Computed values

Td-tungsten ditelluride was studied in PBE+rVV10L, where its DOS within ~0.4 eV of EF equals 0.295 states/eV per atom.
Within PBE, a neutral Ta vacancy in TaNb2WC2 [P3m1] (24-atom cell) is found to have a DOS within ~0.4 eV of EF of 0.444 states/eV per atom.
A neutral aluminum-site vacancy in Cu2Sb-type manganese aluminum germanide (24 atoms per supercell) was studied in r2SCAN, where its DOS within ~0.4 eV of EF equals 0.408 states/eV per atom, its spin polarization around the Fermi energy equals 0.26 %, its net magnetic moment of the simulation cell (spin only) equals 17.64 μ_B and its maximum site-projected spin moment equals 2.432 μ_B.
A neutral gold-site vacancy in trigonal Au2MgSiO4 [P-3m1] (32 atoms per supercell) was studied in PBE (remark: doubtful: the average over energy may be far from the value at the Fermi level itself, and can even change the other way), where its DOS within ~0.4 eV of EF equals 0.489 states/eV per atom.
Within PBE, a neutral niobium-site vacancy (site 2 of 2) in orthorhombic ReMoNb2S8 [Pmm2] (24 atoms per supercell) is found to have a DOS within ~0.4 eV of EF of 0.563 states/eV per atom.
Within rSCAN, cubic silver [Im-3m] (remark: doubtful) is found to have a DOS within ~0.4 eV of EF of 0.262 states/eV per atom.
tetragonal Si2CGe [P-4m2] was studied in AM05, where its DOS within ~0.4 eV of EF equals 0.185 states/eV per atom.
tetragonal Mn2CuAgSb2 [P-4m2] was studied in PBEsol, where its DOS within ~0.4 eV of EF equals 0.523 states/eV per atom and its maximum site-projected spin moment equals 3.536 μ_B.
A neutral germanium-site vacancy (site 2 of 2) in kagome iron germanide (36 atoms per supercell) was studied in SCAN, where its DOS within ~0.4 eV of EF equals 0.587 states/eV per atom, its spin polarization around the Fermi energy equals -5.91 %, its net magnetic moment of the simulation cell (spin only) equals 37.68 μ_B and its maximum site-projected spin moment equals 2.240 μ_B.
C16 NiZr2 was studied in PBE, where its DOS within ~0.4 eV of EF equals 1.177 states/eV per atom.
Within PBE, Hf3NbN4 [Pm-3m] is found to have a DOS within ~0.4 eV of EF of 0.388 states/eV per atom.
A phosphorus dopant on a carbon site (4-fold site) in hexagonal Al3InC3 [P-6m2] (on 1 of 12 sublattice sites) was studied in SCAN, where its DOS within ~0.4 eV of EF equals 0.195 states/eV per atom.
Within LDA, cubic AuAg3Mg4 [Im-3m] is found to have a DOS within ~0.4 eV of EF of 0.281 states/eV per atom and a mixing enthalpy with respect to Pm-3m MgAu and Pm-3m MgAg of -4.633 meV atom⁻¹.
A neutral selenium-site vacancy in a sheet of niobium diselenide (36 atoms per supercell) was studied in GFN1-xTB (tight binding), where its DOS within ~0.4 eV of EF equals 0.957 states/eV per atom.
An aluminum dopant on a zinc site in CsCl-type ZnLa (on 1 of 16 sublattice sites) was studied in vdW-DF2, where its DOS within ~0.4 eV of EF equals 0.933 states/eV per atom.
Ag3Cu2In [P-6m2] was studied in PBEsol, where its DOS within ~0.4 eV of EF equals 0.282 states/eV per atom.
L12 NiFe3 was studied in PBEsol (remark: doubtful), where its DOS within ~0.4 eV of EF equals 1.306 states/eV per atom, its spin polarization around the Fermi energy equals -15.19 % and its maximum site-projected spin moment equals 2.321 μ_B.
Within RPBE+D3, an arsenic dopant on a germanium site (site 3 of 7) in orthorhombic ordered Sn0.3125Ge0.6875 [Pmm2] (dopant: As, 9.09%) (remark: doubtful) is found to have a DOS within ~0.4 eV of EF of 0.194 states/eV per atom.
Al substituting for Ge in BaPbGe2O6 [P4/mmm] (25% Al) was studied in PW91, where its DOS within ~0.4 eV of EF equals 0.268 states/eV per atom.
C substituting for N (site 1 of 4) in Ti6NbN7 [R-3m] (4.76% C) was studied in PBE, where its DOS within ~0.4 eV of EF equals 0.427 states/eV per atom.
Within r2SCAN+rVV10, cubic tantalum [Im-3m] is found to have a DOS within ~0.4 eV of EF of 1.245 states/eV per atom.
orthorhombic Al5PtNi2CoRu [Amm2] was studied in PBEsol, where its DOS within ~0.4 eV of EF equals 0.431 states/eV per atom, its spin polarization around the Fermi energy equals -2.70 % and its maximum site-projected spin moment equals 0.621 μ_B.
Within PBE+D3(BJ), a neutral S-on-Sn antisite in TiSnS4 [P2/m] (24-atom cell) is found to have a DOS within ~0.4 eV of EF of 0.127 states/eV per atom.
A neutral Zr-on-Hf antisite in HfZrSe2Te2 [P-3m1] (24-atom cell) was studied in r2SCAN+D3(BJ), where its DOS within ~0.4 eV of EF equals 0.221 states/eV per atom.